r2SCAN+rVV10 run on CHF3 adsorbed on hydroxylated wurtzite ZnO(10-10), with 3.0 terminal OH, 3.0 bridging OH and 3.0 H2O per nm², coverage 0.75 per nm², intact finished: shortest nonbonded F···Zn distance between adsorbate F and surface Zn = 3.08 Å, largest C-F bond length change upon adsorption = 0.008 Å, largest C-H bond length change upon adsorption = -0.002 Å